- CH2CHCH2(ads) → CH2CHCH(ads) + H(ads) on RhAl(110) with mixed Al/Rh termination: harmonic transition-state theory on RPBE//rev-vdW-DF2 log10 of the forward rate constant in s⁻¹ (200 °C) 1.8, log10 of the forward rate constant in s⁻¹ (300 °C) 3.7, log10 of the forward rate constant in s⁻¹ (400 °C) 5.1, log10 of the backward rate constant in s⁻¹ (300 °C, per site at unit coverages) 8.4
- SiH2OH(a) → SiH2(a) + OH(a) on the (110) face of CsCl-prototype RuSi terminated by both Ru and Si: harmonic transition-state theory on rev-vdW-DF2 (remark: this method missed its lab check on barriers; the saddle is mainly another motion than the bond's breaking) log10 of the forward rate constant in s⁻¹ (200 °C) -1.1, log10 of the forward rate constant in s⁻¹ (300 °C) 1.4, log10 of the forward rate constant in s⁻¹ (400 °C) 3.2, log10 of the backward rate constant in s⁻¹ (300 °C, per site at unit coverages) 9.1
- adsorbed NH3 + adsorbed Cl → adsorbed NH2 + adsorbed HCl on Al-terminated Al3Ti(110): harmonic transition-state theory on rev-vdW-DF2 (remark: this method missed its lab check on barriers; a lower minimum lies just before the saddle) log10 of the forward rate constant in s⁻¹ (200 °C, per site at unit coverages) -1.2, log10 of the forward rate constant in s⁻¹ (300 °C, per site at unit coverages) 1.0, log10 of the forward rate constant in s⁻¹ (400 °C, per site at unit coverages) 2.7
- reaction AlH(dmap)* → Al(dmap)* + H* on Cu(111), dmap: 1-dimethylamino-2-propoxide: harmonic transition-state theory on r2SCAN+rVV10//rev-vdW-DF2 (remark: the same calculation in rev-vdW-DF2 missed its lab check on barriers) log10 of the forward rate constant in s⁻¹ (200 °C) 13.0, log10 of the forward rate constant in s⁻¹ (300 °C) 13.1, log10 of the forward rate constant in s⁻¹ (400 °C) 13.1, log10 of the backward rate constant in s⁻¹ (300 °C, per site at unit coverages) 11.6
- H atom transfer from adsorbed HCO to the Si-terminated NbSi2(10-12) surface, leaving CO*: harmonic transition-state theory on RPBE//rev-vdW-DF2 (remark: the surface itself rearranges) log10 of the forward rate constant in s⁻¹ (200 °C) 2.7, log10 of the forward rate constant in s⁻¹ (300 °C) 4.6, log10 of the forward rate constant in s⁻¹ (400 °C) 5.9, log10 of the backward rate constant in s⁻¹ (300 °C, per site at unit coverages) -2.3
- reaction Ru(C6H6)* + O* → Ru* + cyclo[CH(O)CHCHCHCHCH]* on Ru(10-11): harmonic transition-state theory on optB88-vdW//rev-vdW-DF2 (remark: the same calculation in rev-vdW-DF2 missed its lab check on barriers; the saddle is only one stage's, and another may be higher; DFT didn't follow the whole path) log10 of the forward rate constant in s⁻¹ (200 °C, per site at unit coverages) -10.0, log10 of the forward rate constant in s⁻¹ (300 °C, per site at unit coverages) -5.9, log10 of the forward rate constant in s⁻¹ (400 °C, per site at unit coverages) -3.0, log10 of the backward rate constant in s⁻¹ (300 °C, per site at unit coverages) 1.0
- reaction SiH4* → SiH3* + H* on Si-terminated tetragonal MoSi2(112) precovered with 4.0 N(CH3)2 per nm², 1.24 nm² cell: harmonic transition-state theory on rev-vdW-DF2 (remark: this method missed its lab check on clean surfaces' barriers; the saddle has no imaginary mode on a rigid slab) log10 of the forward rate constant in s⁻¹ (200 °C) 0.9, log10 of the forward rate constant in s⁻¹ (300 °C) 2.5, log10 of the forward rate constant in s⁻¹ (400 °C) 3.7, log10 of the reaction probability per collision from the gas (300 °C, if the layer doesn't block it) -9.4
- splitting of chemisorbed SiH2Cl into adsorbed SiHCl and a hydrogen adatom on Si-terminated WSi2(112) with the tetragonal structure: harmonic transition-state theory on optB88-vdW//rev-vdW-DF2 (remark: the same calculation in rev-vdW-DF2 missed its lab check on barriers) log10 of the forward rate constant in s⁻¹ (200 °C) 6.4, log10 of the forward rate constant in s⁻¹ (300 °C) 7.4, log10 of the forward rate constant in s⁻¹ (400 °C) 8.0, log10 of the backward rate constant in s⁻¹ (300 °C, per site at unit coverages) 5.0
- dissociation step *CH3CCN(CH3)CH3 → *N(CH3)2 + *CH3CC on the (110) facet of NiAl terminated by both Al and Ni: harmonic transition-state theory on RPBE//rev-vdW-DF2 log10 of the forward rate constant in s⁻¹ (200 °C) 9.2, log10 of the forward rate constant in s⁻¹ (300 °C) 10.0, log10 of the forward rate constant in s⁻¹ (400 °C) 10.6, log10 of the backward rate constant in s⁻¹ (300 °C, per site at unit coverages) 9.2, log10 of the reaction probability per collision from the gas (300 °C) -3.6
- reaction IrO(EtCp)* → IrO* + (EtCp)* on Ir(111): harmonic transition-state theory on rev-vdW-DF2 (remark: this method missed its lab check on barriers; a much lower path may exist; DFT didn't follow the whole path) log10 of the forward rate constant in s⁻¹ (200 °C) 1.2, log10 of the forward rate constant in s⁻¹ (300 °C) 3.1, log10 of the forward rate constant in s⁻¹ (400 °C) 4.5, log10 of the backward rate constant in s⁻¹ (300 °C, per site at unit coverages) -2.3
- bond scission of adsorbed CH2C(CH)OH that gives CH2C(CH)O* and H* on platinum (111): harmonic transition-state theory on r2SCAN+rVV10//rev-vdW-DF2 (remark: the same calculation in rev-vdW-DF2 missed its lab check on barriers) log10 of the forward rate constant in s⁻¹ (200 °C) 5.5, log10 of the forward rate constant in s⁻¹ (300 °C) 6.9, log10 of the forward rate constant in s⁻¹ (400 °C) 7.9, log10 of the backward rate constant in s⁻¹ (300 °C, per site at unit coverages) 6.9
- Rh(CH2CHCHCH2)* + O* -> Rh(CH2CHCCH2)* + OH* on Rh (211): harmonic transition-state theory on r2SCAN+rVV10//rev-vdW-DF2 (remark: the same calculation in rev-vdW-DF2 missed its lab check on barriers; the slab's lower magnetic state isn't used) log10 of the forward rate constant in s⁻¹ (200 °C, per site at unit coverages) -3.4, log10 of the forward rate constant in s⁻¹ (300 °C, per site at unit coverages) -0.6, log10 of the forward rate constant in s⁻¹ (400 °C, per site at unit coverages) 1.4, log10 of the backward rate constant in s⁻¹ (300 °C, per site at unit coverages) -1.2
- Ta(NH)Br2(ads) → Ta(NH)Br(ads) + Br(ads) on ε-TaN(10-11) (N termination): harmonic transition-state theory on rev-vdW-DF2 (remark: this method missed its lab check on barriers; the saddle is mainly another motion than the bond's breaking) log10 of the forward rate constant in s⁻¹ (200 °C) 7.4, log10 of the forward rate constant in s⁻¹ (300 °C) 8.2, log10 of the forward rate constant in s⁻¹ (400 °C) 8.8, log10 of the backward rate constant in s⁻¹ (300 °C, per site at unit coverages) 7.0
- reaction CoCp2* + H* → Co(Cp)* + CpH* on Al/Co-terminated CoAl(110): harmonic transition-state theory on optB88-vdW//rev-vdW-DF2 (remark: the same calculation in rev-vdW-DF2 missed its lab check on barriers; the program warned about an electronic state; the path may rise further; a lower path, on which other bonds change too, may exist; only an estimate, as no saddle converged) log10 of the forward rate constant in s⁻¹ (200 °C, per site at unit coverages) -2.5, log10 of the forward rate constant in s⁻¹ (300 °C, per site at unit coverages) 0.2, log10 of the forward rate constant in s⁻¹ (400 °C, per site at unit coverages) 2.1
- the reaction SiClOC(CH3)(CHC(CH3)(O))* → acac* + SiCl* on Co/Si-terminated CoSi(100), acac: acetylacetonate: harmonic transition-state theory on rev-vdW-DF2 (remark: this method missed its lab check on barriers; the saddle has no imaginary mode on a rigid slab) log10 of the forward rate constant in s⁻¹ (200 °C) 6.8, log10 of the forward rate constant in s⁻¹ (300 °C) 7.9, log10 of the forward rate constant in s⁻¹ (400 °C) 8.7, log10 of the backward rate constant in s⁻¹ (300 °C, per site at unit coverages) 10.0
- the reaction Cu(hfac)2* → Cu(hfac)* + hfac* on Al-terminated θ-CuAl2(001) precovered with 1.1 hfac per nm², 1.83 nm² cell, hfac: hexafluoroacetylacetonate: harmonic transition-state theory on rev-vdW-DF2 (remark: this method missed its lab check on clean surfaces' barriers; the surface itself rearranges; the layer rearranges into a higher form than its reference, and a lower one may exist; only an estimate, as no saddle converged; may be too fast, as any rise to the separated fragments isn't counted) log10 of the forward rate constant in s⁻¹ (200 °C) 11.8, log10 of the forward rate constant in s⁻¹ (300 °C) 11.9, log10 of the forward rate constant in s⁻¹ (400 °C) 11.9
- surface reaction CH2NH(a) → CHNH(a) + H(a) on the Si termination of TiSi(210) (unit cell axes b < c < a): harmonic transition-state theory on optB88-vdW//rev-vdW-DF2 (remark: the same calculation in rev-vdW-DF2 missed its lab check on barriers) log10 of the forward rate constant in s⁻¹ (200 °C) 7.2, log10 of the forward rate constant in s⁻¹ (300 °C) 8.3, log10 of the forward rate constant in s⁻¹ (400 °C) 9.0, log10 of the backward rate constant in s⁻¹ (300 °C, per site at unit coverages) 8.2, log10 of the reaction probability per collision from the gas (300 °C) 0.0
- the reaction AlH(CH3)2F* → AlH(CH3)2* + F* on Al/Ir-terminated IrAl(110): harmonic transition-state theory on r2SCAN+rVV10//rev-vdW-DF2 (remark: the same calculation in rev-vdW-DF2 missed its lab check on barriers; a bond is so stretched that an adsorbate may be little more than its pieces) log10 of the forward rate constant in s⁻¹ (200 °C) -0.6, log10 of the forward rate constant in s⁻¹ (300 °C) 1.9, log10 of the forward rate constant in s⁻¹ (400 °C) 3.7, log10 of the backward rate constant in s⁻¹ (300 °C, per site at unit coverages) 10.2
- the reaction cyclo[CH(SiH)CHCHCHCH]* → (Cp)* + SiH* on Ni/Si-terminated NiSi(010) (axes b < a < c): harmonic transition-state theory on r2SCAN+rVV10//rev-vdW-DF2 (remark: the same calculation in rev-vdW-DF2 missed its lab check on barriers) log10 of the forward rate constant in s⁻¹ (200 °C) 5.4, log10 of the forward rate constant in s⁻¹ (300 °C) 6.9, log10 of the forward rate constant in s⁻¹ (400 °C) 7.9, log10 of the backward rate constant in s⁻¹ (300 °C, per site at unit coverages) 4.4
- bond scission of adsorbed CH3CH(CH2)OH that gives CH3C(CH2)OH* and H* on cobalt (0001): harmonic transition-state theory on r2SCAN+rVV10//rev-vdW-DF2 (remark: the same calculation in rev-vdW-DF2 missed its lab check on barriers) log10 of the forward rate constant in s⁻¹ (200 °C) 11.7, log10 of the forward rate constant in s⁻¹ (300 °C) 11.8, log10 of the forward rate constant in s⁻¹ (400 °C) 12.0, log10 of the backward rate constant in s⁻¹ (300 °C, per site at unit coverages) 7.4
- reaction MoHCp(CO)* → MoH(CO)* + (Cp)* on Mo(110): harmonic transition-state theory on optB88-vdW//rev-vdW-DF2 (remark: the same calculation in rev-vdW-DF2 missed its lab check on barriers; the barrier may be too low, as DFT didn't follow the whole path; a much lower path may exist) log10 of the forward rate constant in s⁻¹ (200 °C) -4.8, log10 of the forward rate constant in s⁻¹ (300 °C) -1.8, log10 of the forward rate constant in s⁻¹ (400 °C) 0.2, log10 of the backward rate constant in s⁻¹ (300 °C, per site at unit coverages) 1.1
- Cl atom transfer from adsorbed SiClCH2CHCH2 to the Si-terminated CoSi2(111) surface, leaving SiCH2CHCH2*: harmonic transition-state theory on rev-vdW-DF2 (remark: this method missed its lab check on barriers; the saddle has no imaginary mode on a rigid slab) log10 of the forward rate constant in s⁻¹ (200 °C) 3.4, log10 of the forward rate constant in s⁻¹ (300 °C) 5.2, log10 of the forward rate constant in s⁻¹ (400 °C) 6.4, log10 of the backward rate constant in s⁻¹ (300 °C, per site at unit coverages) 5.7
- formation of SiBr3* and an adsorbed iodine atom from SiBr3I* on silicon-terminated C49-type TiSi2(021) (Miller indices for a < c < b): harmonic transition-state theory on rev-vdW-DF2 (remark: this method missed its lab check on barriers) log10 of the forward rate constant in s⁻¹ (200 °C) 12.3, log10 of the forward rate constant in s⁻¹ (300 °C) 12.3, log10 of the forward rate constant in s⁻¹ (400 °C) 12.4, log10 of the backward rate constant in s⁻¹ (300 °C, per site at unit coverages) 0.4, log10 of the reaction probability per collision from the gas (300 °C) -0.1
- reaction Pt(CH3)2(cod)* → Pt(CH3)(cod)* + CH3* on Si-terminated PtSi(011) (axes b < a < c), cod: 1,5-cyclooctadiene: harmonic transition-state theory on optB88-vdW//rev-vdW-DF2 (remark: the same calculation in rev-vdW-DF2 missed its lab check on barriers; it probably has a faster way to split; DFT didn't follow the whole path) log10 of the forward rate constant in s⁻¹ (200 °C) 8.0, log10 of the forward rate constant in s⁻¹ (300 °C) 8.8, log10 of the forward rate constant in s⁻¹ (400 °C) 9.4, log10 of the backward rate constant in s⁻¹ (300 °C, per site at unit coverages) -3.4, log10 of the reaction probability per collision from the gas (300 °C) 0.0
- transfer of one H atom from adsorbed cyclo[CCHCHCHCH] to the surface, giving cyclo[CCCHCHCH]*, on the aluminum-terminated (100) facet of RuAl: harmonic transition-state theory on r2SCAN+rVV10//rev-vdW-DF2 (remark: the same calculation in rev-vdW-DF2 missed its lab check on barriers) log10 of the forward rate constant in s⁻¹ (200 °C) -2.9, log10 of the forward rate constant in s⁻¹ (300 °C) -0.2, log10 of the forward rate constant in s⁻¹ (400 °C) 1.7, log10 of the backward rate constant in s⁻¹ (300 °C, per site at unit coverages) -0.5
- surface reaction TiI4* + AlH2* → AlH2I* + TiI3* on the Al-terminated γ-TiAl(110) surface: harmonic transition-state theory on RPBE//rev-vdW-DF2 (remark: may include the slab's own magnetism; an adsorbed state has a lower form, perhaps behind a barrier; the path may rise further; only an estimate, as no saddle converged) log10 of the forward rate constant in s⁻¹ (200 °C, per site at unit coverages) 11.5, log10 of the forward rate constant in s⁻¹ (300 °C, per site at unit coverages) 11.6, log10 of the forward rate constant in s⁻¹ (400 °C, per site at unit coverages) 11.7
- MoI4 + SiI3 → MoI3 + SiI4 reaction with all species adsorbed on Si-terminated Mo3Si(110): harmonic transition-state theory on RPBE//rev-vdW-DF2 (remark: close to its periodic image, so may depend on the cell's size) log10 of the forward rate constant in s⁻¹ (200 °C, per site at unit coverages) -0.7, log10 of the forward rate constant in s⁻¹ (300 °C, per site at unit coverages) 1.7, log10 of the forward rate constant in s⁻¹ (400 °C, per site at unit coverages) 3.3, log10 of the backward rate constant in s⁻¹ (300 °C, per site at unit coverages) 0.1
- reaction Ti(N(CH3)2)Cl2* → Ti(N(CH3)2)Cl* + Cl* on N/Ti-terminated TiN(100): harmonic transition-state theory on r2SCAN+rVV10//rev-vdW-DF2 (remark: the same calculation in rev-vdW-DF2 missed its lab check on barriers) log10 of the forward rate constant in s⁻¹ (200 °C) 2.8, log10 of the forward rate constant in s⁻¹ (300 °C) 4.6, log10 of the forward rate constant in s⁻¹ (400 °C) 5.8, log10 of the backward rate constant in s⁻¹ (300 °C, per site at unit coverages) 9.4
- reaction Mo(N(CH3)2)(NH)* + H* → Mo(NH)* + HN(CH3)2* on Mo/N-terminated β-Mo2N(001): harmonic transition-state theory on r2SCAN+rVV10//rev-vdW-DF2 (remark: the same calculation in rev-vdW-DF2 missed its lab check on barriers; the saddle is only one stage's, and another may be higher; a much lower path may exist; DFT didn't follow the whole path) log10 of the forward rate constant in s⁻¹ (200 °C, per site at unit coverages) -10.0, log10 of the forward rate constant in s⁻¹ (300 °C, per site at unit coverages) -5.9, log10 of the forward rate constant in s⁻¹ (400 °C, per site at unit coverages) -3.1